Ag4Ni3Ir in No. 160 / DFT (PBEsol) / V/N 14.0 Å^3/atom